compound; symmetry; system; theory; remark; result
N-decorated O vacancy near the interface of amorphous HfO2 on amorphous InGa3Zn2O8; -; 6.3 Å into the amorphous InGa3Zn2O8 from interface 1; HSE06; one site in one model; "integrated spin density in charge state 0 1 μB; d_min of the N atom (bond to Ga, q = 0) 1.905 Å; IAO charge of the N atom, charge state 0 -0.62 e; highest Hirshfeld atomic spin density, on N, q = 0 0.78 μB"
fluorine substituting for oxygen in amorphous indium gallium oxide with In:Ga = 2:1; -; charge -1, as a fluoride ion, with two electrons trapped near it, with F bonded to Ga at 1.84 Å, In at 2.26 Å; r²SCAN; "a learned potential made the glass; in a larger cell the conduction band may take its electrons"; "highest harmonic wavenumber of the defect with the host atoms frozen 502 cm^-1; net Bader charge of that fluorine atom -0.81 e"
N/Al(111) with 14.5 N atoms nm⁻² adsorbed on the originally clean surface; -; reaction NH3(g) → N(surface) + 3/2 H2(g), 0.83 nm² cell; RPBE//r2SCAN+rVV10; "r2SCAN+rVV10 missed its lab check; a rebuilt layer, which a real surface needn't reach"; cumulative average reaction energy up to this coverage, starting from zero -0.64 eV
Si-terminated bare CoSi2(111) surface (outermost trilayer Si-Co-Si); -; "O atom (in C4CoO4; bonded to C, and to Si of the surface) of reacted Co2(CO)8 (split into 2 × C4CoO4 (on Co and Si)), coverage 0.91 per nm²"; r2SCAN+rVV10; other products may be lower; "oxygen–carbon bond length 1.27 Å; O–Si bond length to the surface 1.80 Å; height above the topmost non-hydrogen atom of the adsorbate-free surface 1.6 Å"
SiC; P63mc; (4,2) single Shockley-type stacking fault on (0001), 6H polytype, Zhdanov numbers counted towards the Si face, repeated every 45 Å; TASK on r2SCAN geometries; "not checked against measurements; a shift away from the gap comes only from the repetition"; "theoretical bandgap narrowing 0.204 eV; valence band maximum relative to that of the perfect crystal -0.005 eV; conduction band offset relative to the perfect crystal (positive upward) -0.209 eV"
the gas-phase reaction Al(CH3CH(CH3)O)(CH3)2 + cyclo[OSiH2OSiH2OSiH2OSiH2] → Al(OSiH2OSiH2OSiH2OSiH2OCH(CH3)2)(CH3)2; -; "second reactant: a molecular model of a siloxane ring of four Si; surface modeled: silica"; transition-state theory with Eckart tunneling on ωB97M-V//ωB97X-D3(BJ); "not checked against measurements; overstated, as the saddle lies below the reactants"; "log10 k_HPL at 100 °C (k in cm³/molecule/s) -9.6; log10 k_HPL at 200 °C (k in cm³/molecule/s) -9.6; log10 k_HPL at 300 °C (k in cm³/molecule/s) -10.2; log10 k_HPL at 400 °C (k in cm³/molecule/s) -11.2"
O vacancy with 2 added F atoms near the amorphous Al2O3/amorphous InGaZnO4 interface; -; 2.4 Å into the amorphous InGaZnO4 from interface 1; HSE06; "one site in one model; a nearby site is lower; a lower state of another sort isn't counted; a lower structure may be missing; not checked against measurements"; "ΔE_pass relative to F2 molecules, EF at mid-gap of a-InGaZnO4 (negative = exothermic) -5.70 eV; energy of the passivation reaction with 2 HF that releases H2 (negative = exothermic), EF at midgap of amorphous InGaZnO4 0.11 eV"
C on O's site near the interface of amorphous SiO2 on amorphous InGaZnO4 (model 2); -; 4.0 Å into the amorphous InGaZnO4 from interface 1; TASK; "one site in one model; a metastable level in HSE06; the glass itself may hold the carrier; includes a wider rearrangement of the stack; the same calculation in HSE06 missed its lab check"; E(+1/0) − EV, with EV of amorphous InGaZnO4 1.68 eV